With DFT-LDA, we obtain for rutile TiO2 with 1 Ge for Ti in 8 formula units ((101) film clamped to the lattice of RuO2, space group P-1, the ideal rutile cell's axes) (remark: the same calculation in r2SCAN+rVV10 missed its lab check; r2SCAN+rVV10 missed a lab check of how strain shifts anatase's soft mode; undoped rutile TiO2 comes out much too soft) a soft-mode frequency (E ∥ a) of 88 cm-1, a soft-mode frequency along the b axis of 110 cm-1, an ω_soft (E ∥ c) of 116 cm-1, a soft-mode share of the a-axis lattice permittivity of 0.19, a soft-mode share of the b-axis lattice permittivity of 0.31 and a ratio of the soft-mode dielectric strength to the ionic permittivity along c of 0.35.
With PBEsol ΔSCF on r2SCAN geometries, we obtain for a Hf atom (bonded to 7 O at 2.00 to 2.29 Å; 5.5 Å into the monoclinic HfO2(010) from the electrode's outer plane) in a stack of TiN(001)/m-HfO2(010)/TiN(001) stack with 3.7 extra O atoms per nm² (remark: atoms' shifts narrowly missed their lab check; one small model of the interface; the shift's zero is unsure by a few tenths of an eV; the frozen core made Hf's shifts 21% too large in test molecules) a Hf 4f core-electron binding energy shift (ΔCEBE), zeroed at the mean 3 to 5.5 Å from the metal in the monoclinic HfO2(010) layer of -0.04 eV, an initial-state contribution to the Hf 4f core-level shift relative to the mean line position 3 to 5.5 Å from the metal in monoclinic HfO2(010) of -0.11 eV and a final-state (screening) contribution to the Hf 4f binding energy shift with respect to the average in monoclinic HfO2(010) at 3–5.5 Å from the metal of 0.07 eV.
With r2SCAN ΔSCF, we obtain for Nb at the Ga position (Nb(Ga)) in GaN (charge +2, atom: Ga with 4 N at 1.92 to 2.03 Å, 3.3 Å from the defect) (remark: such values missed their lab check, which had only other elements) a change in gallium 2p binding energy from its perfect-crystal value of 0.93 eV, an initial-state term of ΔEB(Ga 2p) (defective minus perfect crystal) of 0.96 eV and a screening contribution to the Ga 2p binding-energy shift with respect to the pristine crystal of -0.03 eV.
Calculations on Au on Si's site next to interstitial O in diamond cubic Si (Fd-3m) (charge 0, spin 1/2, about Cs symmetry, nucleus: Si with 3 Si at 2.33 to 2.40 Å and 1 Au at 2.37 Å, 4.11 Å from the atom with the most spin) with DD-PBE0 on HSE06 geometries yield a net spin within the atom's Voronoi cell of 0.016 electrons.
Calculations on an ordered monolayer of the amine C4H11N (R-NH2 → RNH2*, R = butyl) on bare Cu(111) (4.55 molecules per nm², 1 per cell) with rev-vdW-DF2 (remark: this kind of calculation missed its lab check; such changes were mostly too negative) yield a ΔΦ of -2.80 eV.
With ωB97M-V/C-PCM//B3LYP-D4, we obtain for the cleavage of the Si–H bond in the SiGe cluster model SiH(GeH3)F-H by aqueous F⁻ (3 further explicit waters, etchant at 1 mol/L, associative path) (remark: this method missed its lab check) a ΔG‡(25 °C, largest rise from reactants or any earlier minimum) of 97.5 kJ/mol and a log10 of the reaction rate per bond in 1/s from the Eyring equation at 25 °C with 1 M etchant of -4.3.
Calculations on the coherent twin boundary on (111) in AlSb (F-43m) (a rotation twin, under 2% compressive biaxial strain in the plane) with LDA on r2SCAN geometries yield a change in electron potential energy across the fault in the direction of the cation face of -0.001 eV.
Calculations on a Ru interstitial defect (Ru(i)) in GaAs with HSE (remark: a lower state may be missing; spin-orbit coupling matters here, and is left out; less sure for a partly filled d or f shell; a charge may not be stable; this method missed its lab check) yield a (+/2+) charge transition level above the VBM of 0.19 eV and a (+/2+) charge transition level below the CBM of 1.17 eV.